Computed values

1. Hf₃Pb₂O₈ (C2/m): DFT-r2SCAN heat of formation -2.94 eV/atom